First-principles data

## Ti₂PtAu (space group P4/mmm), on the lattice of Ti2PtPd
DFT (PBEsol) results
average nearest-neighbor distance: 2.753 Å
mean bond length between the Au site and its 12 nearest neighbours: 2.765 Å

## Rb5CuSbAs (space group R3m)
DFT (PBEsol) results
m_h* (harmonic average over directions): 1.103 mₑ
VRH shear modulus G: 5.56 GPa
Young's modulus (Voigt–Reuss–Hill average): 14.96 GPa
C11: 29.15 GPa
C12: 13.86 GPa

## KLiO (space group Cmce), +1.5% shear strain between [100] and [010]
r2SCAN meta-GGA results
average nearest-neighbor distance: 2.171 Å
shortest center-to-vertex distance in the K coordination polyhedron: 2.795 Å
longest K–neighbour distance in the first coordination sphere: 3.465 Å

## Pb₂GeSi (space group P3m1)
HSE06 hybrid DFT results
remark: doubtful: it includes the strain energy of another functional's geometry
ΔH_f: 0.37 eV atom⁻¹

## NaBaAgSnTeS₃ (space group P1)
DFT (PBEsol) results
mean high-frequency relative permittivity: 6.810
directionally averaged long-wavelength refractive index: 2.610

## MgCdSe₂ (space group P4̄m2), -1.2% biaxial strain in the (001) plane
DFT (PBEsol) results
calculated band gap: 1.39 eV

## Heusler TiNi₂In
DFT (PBEsol) results
mean atomic volume: 13.8 Å³/atom

## Ca2BiSb2 (space group Immm), -2.4% biaxial strain in the (100) plane
DFT (PBEsol) results
electronic DOS in a window of about ±0.2 eV centered on the Fermi energy: 0.397 states/eV per atom
E_strain: 6.713 meV per atom
avg. in-plane stress (+ = tension): -1.527 GPa

## Cs₂NaRhF₆ (space group Fm3̄m)
DFT (PBEsol) results
remark: without LO-TO splitting
highest-frequency Γ mode without LO–TO splitting: 510 cm-1

## Au₄Si (space group I4̄2m), -1.5% uniaxial strain along [110]
PET-OMat-S (machine-learned potential) results
mean atomic volume: 18.4 Å³/atom

## AgCd2InS4 (space group I-42m)
SevenNet-l3i5+D3(BJ) (machine-learned potential) results
compression modulus: 60 GPa

## CaB₂ZrS₃O₃ (space group P1)
DFT (PBEsol) results
ΔH_f: -2.01 eV atom⁻¹

## PtPd₂Zn (space group Pmmm)
r2SCAN+SOC results
ΔH_f: -0.33 eV atom⁻¹

## Ag3CuAl2 (space group Pm)
DFT (PBEsol) results
electronic DOS in a window of about ±0.2 eV centered on the Fermi energy: 0.249 states/eV per atom
polarization-averaged intraband plasma energy: 7.473 eV
ρ × λ (directional average): 10.44 10⁻¹⁶ Ω m²

## TiAgAl2 (space group Fm-3m)
PET-OMat-S (machine-learned potential) results
compression modulus: 98 GPa

## NbMo2C2 (space group R-3m)
DFT (PBEsol) results
ΔH_f: -0.33 eV atom⁻¹

## Fr₂NbOF₅ (space group I4mm)
PET-MAD-S 1.6 (machine-learned potential) results
compression modulus: 10 GPa

## α-YAl₃
r2SCAN meta-GGA results
electronic DOS in a window of about ±0.2 eV centered on the Fermi energy: 0.310 states/eV per atom

## SnSiO4 (space group P2/c)
TASK results
CBM effective mass: 0.35 mₑ

## HfV2N3 (space group P-6m2)
PET-MAD-S 1.6 (machine-learned potential) results
mean atomic volume: 9.5 Å³/atom

## In₂MnCdF₆ (space group Fm3̄m), on the lattice of In2MnZnF6
DFT (PBEsol) results
largest local spin magnetic moment μ_spin: 4.166 Bohr magnetons

## Ni₂Co₃Pd (space group P6̄m2), -0.5% biaxial strain in the (11-20) plane
r2SCAN+rVV10 results
mean atomic volume: 11.3 Å³/atom

## ZnIn₂TiO₆ (space group R3)
r2SCAN meta-GGA results
ΔH_f: -2.21 eV atom⁻¹

## LiSr₂CuO₄ (space group P4/mmm), on the lattice of LiSr2AgO4
r2SCAN meta-GGA results
average nearest-neighbor distance: 2.109 Å
mean bond length between the Cu site and its 4 nearest neighbours: 1.888 Å